{"formula": "a-In-Ga-O (cation ratio In:Ga = 1:1)", "case": "O atom (bonded to 1 In and 2 Ga at 1.82 to 2.22 Å), defect-free, quenched sample 6", "xc": "DFT (r2SCAN)", "remark": "such values missed their lab check; a learned potential made the glass", "quadrupole coupling C_Q of ¹⁷O [MHz]": 4.79, "field-gradient asymmetry η": 0.71}